According to binary-encounter-Bethe (BEB) theory on Hartree-Fock orbitals with an ωB97M-V threshold, gaseous MnBr(CO)5 (name: bromopentacarbonylmanganese) (remark: not checked against measurements; its ionization threshold is unsure; Hartree-Fock's electronic state may differ from DFT's) has a total ionisation cross section σ_ion for 10 eV electrons of 0.497 Å², a total ionisation cross section σ_ion for 12 eV electrons of 1.40 Å², a total ionisation cross section σ_ion for 15 eV electrons of 2.98 Å², a total ionisation cross section σ_ion for 20 eV electrons of 5.60 Å², a total ionisation cross section σ_ion for 30 eV electrons of 11.4 Å² and a total ionisation cross section σ_ion for 50 eV electrons of 17.1 Å². According to PBEsol on rescaled r2SCAN geometries, a freestanding 1.1 nm (100) film of CoSi (No. 198) (20 atomic planes, top and bottom Co/Si-terminated and truncated 0.87 Å above the next Co/Si plane, ordered H adatoms on the top face at a coverage of 5.2 nm⁻², 300 K, in-plane transport along the better-conducting <100> axis) (remark: not checked against measurements; functionals differ widely on its moments) has a ballistic-limit G/W of 4.42 G₀/nm, a ballistic conductance per unit cross-sectional area of 0.312 ×10¹⁵ S/m², a bulk-normalized ballistic conductance per area of 4.13, a bulk-normalized conductivity (CRTA, same τ as bulk) of 3.10, a majority-spin fraction of the ballistic conductance of 47 % and a fraction of the adsorbate-free film's ballistic conductance along the same lattice direction of 0.880. According to RPBE//r2SCAN+rVV10, the reaction AlMe3 → AlMe2* + Me* (dissociative adsorption) on bare monoclinic HfO2(-111) (1.31 nm² surface cell) (remark: r2SCAN+rVV10 missed its lab check on barriers) has an activation energy from the adsorbed state of 0.78 eV, an ETS relative to the separated reactants of -0.08 eV and a reverse barrier height of 0.23 eV. At the TASK level, an O vacancy near the interface of amorphous Al2O3 on amorphous InGaZn4O7 (0.4 Å into the amorphous Al2O3 from interface 2) (remark: one site in one model; shallow levels aren't counted; a nearby site is lower; a lower state of another sort isn't counted; includes a wider rearrangement of the stack; a lower structure may be missing) shows a preferred charge state for a Fermi level at the valence band top of amorphous InGaZn4O7 of 2 e and a stable defect charge for the Fermi level at the bottom of the conduction band of amorphous InGaZn4O7 of 0.00 e. According to ωB97M-V//r2SCAN+rVV10, MoF6 adsorbed on the clean m-WO3(001) surface (non-dissociative adsorption, θ = 0.92 nm⁻²) (remark: not checked against measurements) has an E_ads (negative for stable adsorption) of -0.65 eV. At the r2SCAN+rVV10 level, Zr-for-Hf substitution at the (010)-plane 180° ferroelectric domain wall in o-phase (Pca2_1) Hf0.5Zr0.5O2 (cations ordered in alternating (001) layers, Pbca-type wall reversing the tetragonal pattern but keeping polar-layer registry, q = 0 defect on the (0, 0, 0) site of the paraelectric parent cell, one per 53 Å² of wall, switching path with O going through the cation plane) (remark: not checked against measurements) shows an activation energy of the single wall step that crosses the defect, taken in the easier direction of 0.741 eV, a barrier to the wall stepping through the defect in the less favorable direction of 0.748 eV, a maximum cumulative energy rise as the domain wall passes the defect, easier direction of 0.749 eV, an Ea for domain-wall motion past the defect (overall, hard direction) of 0.751 eV and a domain-wall motion barrier without the defect, for the same wall area of 0.743 eV. At the PBEsol + Boltzmann transport with a constant mean free path level, PbSr (No. 63) (r²SCAN geometry, c < a < b setting) (remark: not checked against measurements) shows a three-axis-averaged transverse orbital Δρ/ρ(0) at Bℓ = 100 T nm (ℓ the mean free path) of 1.2 %, a three-axis-averaged transverse orbital Δρ/ρ(0) at Bℓ = 1000 T nm (ℓ the mean free path) of 35 %, a three-axis-averaged longitudinal orbital magnetoresistance at Bλ = 100 T·nm of 0.64 % and a three-axis-averaged longitudinal orbital magnetoresistance at Bλ = 1000 T·nm of 9.7 %. At the GGA-PBEsol level, intergranular diffusion of As along the Σ5 (210)[001] symmetrical tilt boundary in fcc Cu (remark: the same calculation in r2SCAN missed its lab check; may depend on the cell's width) shows a diffusion activation energy along [1-20], including any defect formation of 1.10 eV, an activation energy in the easiest direction minus the bulk value of -0.84 eV and an activation energy in the easiest direction minus the bulk value, plus the segregation energy of -1.48 eV. According to r2SCAN-D4//ωB97X-D3(BJ), the gas-phase ligand exchange Si(CH3)3(N(CH3)2) + Al(CH3)3 → Si(CH3)4 + Al(N(CH3)2)(CH3)2 (remark: not checked against measurements) has a H(products) − H(reactants) at 298 K of -45.4 kJ mol⁻¹. According to optB88-vdW//rev-vdW-DF2, WH2Cp2 adsorbed on W(110) (remark: the same calculation in rev-vdW-DF2 missed its lab check on binding energies; some starts fell apart, so it may be short-lived) has a harmonic ΔG_ads at 200 °C, 10 Pa of -3.52 eV, a harmonic ΔG_ads at 300 °C, 10 Pa of -3.24 eV and a harmonic ΔG_ads at 400 °C, 10 Pa of -2.96 eV. At the TASK on r2SCAN geometries level, the (111) coherent twin boundary in C (No. 227) (εxx = εyy = −2% with x and y in the plane, one per 35 Å in a periodic cell) (remark: not checked against measurements; a shift away from the gap comes only from the repetition) shows a computed decrease in band gap of -0.041 eV, a valence-band offset relative to the perfect crystal (positive when the edge is higher) of 0.020 eV and a conduction-band-edge shift with respect to the defect-free crystal, ΔE_CBM of 0.061 eV. According to ωB97M-V//ωB97X-D3(BJ), the gas-phase ion-pair formation e⁻ + AlMe2(OSiMe3) → AlMe2⁺ + OSiMe3⁻ + e⁻ (remark: not checked against measurements) has a 0 K thermochemical threshold energy of 9.03 eV. At the optB88-vdW//rev-vdW-DF2 level, the reaction TiCpCl3* + Al(CH3)3* → Al(CH3)3Cl* + TiCpCl2* on Al-terminated γ-TiAl(110) (remark: this method puts whole depositions too far uphill) shows a reaction energy with each species adsorbed separately of -0.64 eV. At the r2SCAN+rVV10 level, HfI4 on TiN(111) covered by a full layer of O at the positions the next N atoms would take (non-dissociative adsorption, θ = 1.08 nm⁻²) (remark: not checked against measurements; an idealized termination; at best metastable, as a reacted form is lower in r2SCAN+rVV10; a bond of the surface opens) shows an E_ads (negative for stable adsorption) of -0.66 eV. According to PBE0-D3(BJ), the gas-phase reaction ZnMeEt → ZnHMe + C2H4 (remark: not checked against measurements) has a molar enthalpy of reaction, Δ_rH_m, at 298 K of 114.9 kJ mol⁻¹ and a ΔS(298 K, 1 bar) for the reaction of 124 J/(mol K). According to B2GP-PLYP-D3(BJ)//ωB97X-D3(BJ), gaseous Co(CO)⁻ (triplet, anion of: carbonylcobalt) (remark: the singlet is spin-contaminated, so the true gap is probably about twice this) has a singlet energy relative to the triplet (without ZPE) of 0.96 eV. At the r²SCAN level, an O atom (bonded to 3 In; to 4 In without the defect; 3.74 Å from the defect) at interstitial H (charge +1; as a hydroxyl; nearest metals In at 2.7 Å, In at 2.7 Å, In at 2.9 Å, Ga at 2.9 Å and In at 3.0 Å) in amorphous In-Ga oxide (In:Ga = 1:1) (remark: such values missed their lab check; a learned potential made the glass) shows a C_Q(¹⁷O) of 2.43 MHz and a η (EFG) of 0.29. According to HSE06 on r2SCAN geometries, ZnO:Nb (P63mc, [Nb] = 1.2×10²¹ cm⁻³, 2.78% of Zn sites) (periodic array of neutral dopants, at the undoped r2SCAN lattice, site symmetry m, no spin-orbit coupling) (remark: this method missed its lab check; another form is close in energy, and other methods may prefer it) has a computed Eg(doped) − Eg(undoped), taken between host-like band edges of -0.074 eV. At the GGA-PBEsol level, Mg-Ti codoped zincblende AlN with 12.5% and 12.5% of the cations replaced, respectively (zero stress, one Al36Mg6Ti6N48 special quasirandom structure (SQS)) (remark: not checked against measurements) shows a lattice parameter a of 4.440 Å. At the transition-state theory on r2SCAN+rVV10 level, Mo(C6H6)2 adsorbed on a full inhibitor layer of acetic acid (bound by AcOH + OH* → C2H3O2* + H2O; 3.4 per nm²) on OH-terminated amorphous SiO2 (4.1 OH nm⁻²) (surface cell area 1.45 nm², p = 10 Pa) (remark: not checked against measurements; a structure isn't fully relaxed; one patch of a glass that a learned potential made; the slab has a lower form; with estimated vibrations) shows a log₁₀ of the equilibrium fractional surface coverage of the undissociated molecule at 250 °C, reactions excluded of -6.6. According to GGA-PBEsol, Cu at the Al position in β-AlNi (remark: not checked against measurements) has a change in defect formation energy at -1.5% volumetric strain under hydrostatic deformation of -34 meV, a change in defect formation energy at +1.5% volumetric strain under hydrostatic deformation of 32 meV, a formation energy relative to the unstrained crystal at -2% biaxial strain in the (001) plane of -67 meV, a formation energy relative to the unstrained crystal at +2% biaxial strain in the (001) plane of 0 meV, a ΔEf at -1% strain under uniaxial stress along [100] of -8 meV and a ΔEf at +1% strain under uniaxial stress along [100] of 2 meV. According to optB88-vdW//r2SCAN+rVV10, (cyclopentadienyl)tris(dimethylamido)hafnium adsorbed on a full inhibitor layer of (dimethylamino)trimethylsilane (bound by SiMe3(NMe2) → SiC5H14N* + ½ H2; 1.9 per nm²) on bare (0001) face of ruthenium (1.57 nm² surface unit cell) (remark: not checked against measurements) has an E_ads of the molecule (negative = bound) of -0.55 eV. According to RPBE on r2SCAN geometries, Si diffusion via vacancies in TaN (No. 187) (replacing tantalum, with a tantalum-site vacancy as its partner) (remark: the same calculation in r2SCAN missed its lab check; a structure wasn't relaxed in its final electronic state) has a Q at fixed vacancy concentration of 2.45 eV. At the r2SCAN + a Boltzmann size-effect model level, ThCr2Si2-type Co2ScSi2 ((001)-oriented single crystal, current in the (001) plane at 90° to [100], completely diffuse boundary scattering at the surfaces) (remark: not checked against measurements; its bulk resistivity comes from a calculation that missed its lab check) shows an electrical resistivity at T = 295 K for a square cross-section interconnect line with 5 nm width of 57.9 micro-ohm cm, an electrical resistivity at T = 295 K for a square cross-section interconnect line with 10 nm width of 38.5 micro-ohm cm and an electrical resistivity at T = 295 K for a square cross-section interconnect line with 20 nm width of 28.3 micro-ohm cm. At the r²SCAN level, an ordered alloy with P substituting for 1 of 8 N atoms in AlN (No. 186) (wurtzite phase, neutral Al8N7P cell with P3m1 symmetry, under uniaxial tensile stress in the [0001] direction) shows a min. Al-N distance at max. stress (neighbors defined at zero strain) of 1.9 Å, a d_max(Al–N) at peak stress over pairs that are neighbors at zero strain of 2.36 Å, a min. Al-P distance at max. stress (neighbors defined at zero strain) of 2.22 Å and a d_max(Al–P) at peak stress over pairs that are neighbors at zero strain of 2.36 Å. According to r2SCAN with semicore states, an O atom (bonded to 1 In, 1 Ga and 1 Zn at 1.83 to 2.07 Å) in amorphous InGaZnO4 (a-InGaZnO4) (defect-free, melt-quenched sample 4) (remark: such values missed their lab check; a learned potential made the glass) has a C_Q(¹⁷O) of 4.71 MHz. According to GGA-PBEsol, Ta (Im-3m) (in uniaxial strain normal to (110), lateral lattice held) (remark: past the first instability in r2SCAN) has a true tensile stress at 9% strain of 20.6 GPa, a true tensile stress at 12% strain of 24.6 GPa, a true tensile stress at 15% strain of 27.9 GPa, a true tensile stress at 18% strain of 31.0 GPa, a true tensile stress at 21% strain of 33.3 GPa and a true tensile stress at 24% strain of 34.9 GPa. According to r²SCAN, an interstitial H defect in the near-interface region of a HfO2/SiO2/Si0.75Ge0.25(001) stack with the Si0.75Ge0.25 strained to match Si (0.6 Å into the amorphous SiO2 from interface 4, the lower (001) face of Si0.75Ge0.25 against SiO2, bonded to 2 Si at charge +1, bonded to 1 Si at charge -1) (remark: one site in one model; one charge is only metastable; a lower state of another sort isn't counted; its depth differs with its charge; the same calculation in HSE06 missed its lab check) has an Et − Ev (0/-1), Si0.75Ge0.25 of -0.04 eV. According to r2SCAN+rVV10, Ca-substituted ZnO in the layered hexagonal phase, kept flat, with Ca at 50% cation-site occupancy (zero stress, one Zn24Ca24O48 special quasirandom structure (SQS)) (remark: not checked against measurements) has a ΔE vs. wurtzite (B4) of 21.3 meV per formula unit. According to scalar-relativistic r2SCAN, the Fe–Ga pair (neutral atoms, isolated) (lowest-energy electronic solution found, vs. two non-interacting atoms) (remark: not checked against measurements) has an interaction potential at an internuclear distance of 1.2 Å of 36.04 eV, an interaction potential at an internuclear distance of 1.3 Å of 22.13 eV, an interaction potential at an internuclear distance of 1.4 Å of 13.47 eV, an interaction potential at an internuclear distance of 1.5 Å of 7.964 eV, an interaction potential at an internuclear distance of 1.6 Å of 4.433 eV and an interaction potential at an internuclear distance of 1.8 Å of 0.757 eV. At the PBEsol (partly with r2SCAN force constants) + T-matrix and Boltzmann transport level, C on B's site in BN (F-43m) (charge +1, no free-carrier scattering, 1e20 defects/cm³) (remark: the same calculation in r2SCAN missed its lab check on dopants that give free carriers) shows a κ_lat at 300 K with the defects modeled as pure mass disorder of 866 W/(m K). At the r2SCAN + Kubo-Greenwood on PBEsol geometries level, Rh65O35 (amorphous) (prepared by melt quenching, static atoms) (remark: this method missed its lab check on glasses; a learned potential made the glass) shows a residual resistivity of 156 micro-ohm cm.